First-principles data

PBE0-D3(BJ)//ωB97X-D3(BJ) predicts that gaseous AsHMe (name: hydrido(methyl)arsenic) has an adiabatic ionisation energy of 8.56 eV. ωB97M-V//ωB97X-D3(BJ) gives gaseous C10H14 (SMILES C=C1C(C)=C(C)C(C)=C1C) (remark: not checked against measurements) an adiabatic ionisation energy of 7.05 eV. ωB97M-V//ωB97X-D3(BJ) predicts that gaseous AlMe2(NiPr2) (name: (diisopropylamido)dimethylaluminium) (remark: not checked against measurements) has an adiabatic ionisation energy of 7.23 eV. ωB97M-V//ωB97X-D3(BJ) gives gaseous P(tBu) (name: (tert-butyl)phosphorus) (remark: not checked against measurements; unsure, as CCSD(T) disagrees) an adiabatic IP (cation undergoes rearrangement) of 6.97 eV. ωB97M-V//ωB97X-D3(BJ) predicts that gaseous CF2CHCF2 (remark: not checked against measurements) has an adiabatic ionisation energy of 7.36 eV. ωB97M-V//ωB97X-D3(BJ) predicts that gaseous NI2 (name: nitrogen diiodide) (remark: not checked against measurements; a ground state's spin is unsure) has an adiabatic ionisation energy of 8.93 eV. ωB97M-V//ωB97X-D3(BJ) gives gaseous TaCl4(NH3) (name: amminetetrachlorotantalum) (remark: not checked against measurements) an adiabatic ionisation energy of 6.82 eV. B2GP-PLYP-D3(BJ)//ωB97X-D3(BJ) predicts that gaseous Ir(CO)2 (name: dicarbonyliridium) (remark: not checked against measurements; a ground state's spin is unsure; the ion may have a lower form) has an adiabatic ionisation energy of 8.52 eV. ωB97M-V//ωB97X-D3(BJ) predicts that gaseous ZnClBr (name: bromochlorozinc) (remark: not checked against measurements) has an adiabatic ionisation energy of 10.89 eV, an EA (vertical) of 0.23 eV, an adiabatic electron affinity of 1.15 eV and an anion VDE of 2.36 eV. PBE0-D3(BJ)//ωB97X-D3(BJ) gives gaseous RuFCl2 (name: dichlorofluororuthenium) (remark: not checked against measurements; a ground state's spin is unsure) an adiabatic ionisation energy of 9.82 eV. r2SCAN-D4//ωB97X-D3(BJ) predicts that gaseous AlCl2(NHtBu) (name: (tert-butylamido)dichloroaluminium) (remark: not checked against measurements) has an adiabatic ionisation energy of 8.38 eV, an adiabatic electron affinity of 0.83 eV and an anion VDE of 2.09 eV. ωB97M-V//ωB97X-D3(BJ) gives gaseous YH(NHMe) (name: hydrido(methylamido)yttrium) (remark: not checked against measurements) an adiabatic ionisation energy of 5.58 eV. r2SCAN-D4//ωB97X-D3(BJ) gives gaseous AsF3 (name: arsenic trifluoride) (remark: not checked against measurements) an adiabatic ionisation energy of 12.12 eV, an adiabatic electron affinity of 0.71 eV and an anion VDE of 2.83 eV. CCSD(T)//ωB97X-D3(BJ) predicts that gaseous Ta(NEt2) (name: (diethylamido)tantalum) (remark: not checked against measurements; a ground state's spin is unsure) has an adiabatic IP (cation undergoes rearrangement) of 6.43 eV. PBE0-D3(BJ)//ωB97X-D3(BJ) gives gaseous GaH2(NEt2) (name: (diethylamido)dihydridogallium) (remark: not checked against measurements) an adiabatic ionisation energy of 7.57 eV. ωB97M-V//ωB97X-D3(BJ) predicts that gaseous TaF3(SMe) (name: trifluoro(methanethiolato)tantalum) (remark: not checked against measurements) has an adiabatic ionisation energy of 7.01 eV.